According to r2SCAN+U+rVV10, Fe8O9(OH)6 [C2, No. 5] has an energy of formation of -1.48 eV per atom.
According to r2SCAN, K2CuMn2(SH)S3 [Aem2, No. 39] has a shear modulus of 15 GPa and a Young's modulus of 39 GPa.
According to r2SCAN, Fe2BP [P2_1, No. 4] has a shear modulus of 117 GPa and a Young's modulus of 292 GPa.
At the r2SCAN level, Ca2NiCoN2 [P42/mnm] shows a net moment of 0.17 μB per atom.
At the r2SCAN level, V2CrB5 [Cmcm, No. 63] shows a density of 5.44 g/cm³, an energy above competing phases of 1 meV/atom, a cohesive energy of 6.14 eV/atom and a states at Fermi level of 0.37 per eV per atom.
According to r2SCAN+rVV10, HfTiSbSe6 [C2/m] has a density of 5.94 g/cm³, an energy above competing phases of 48 meV/atom, a cohesive energy of 4.39 eV/atom and a states at Fermi level of 0.11 per eV per atom.
At the r2SCAN+rVV10 level, PtHfTeSe6 [P3m1, No. 156] shows a volume of 24.6 Å³ per atom.
According to r2SCAN+U, CuMnGaO3 [P3m1] has a density of 5.64 g/cm³ and an energy above competing phases of 104 meV/atom.
At the r2SCAN+rVV10 level, K3SmSb2 [Cmce, No. 64] (NM calculation) (remark: 4f levels left out) shows a theoretical least direct gap of 1.47 eV.
According to r2SCAN, Hf3C2N [P-3m1] has a bulk modulus of 256 GPa.
At the r2SCAN level, Mg2TiVN4 [R-3m, No. 166] shows an energy of formation of -1.36 eV per atom.
According to r2SCAN+rVV10, Bi2IrO7 [P2_1/c, No. 14] has a largest atomic moment of 0.57 μB, a magnetisation of 0.01 T, a size of the spin polarisation at Fermi level of 25 % and a lead of parallel spins over the best other order of -32 meV per magnetic atom.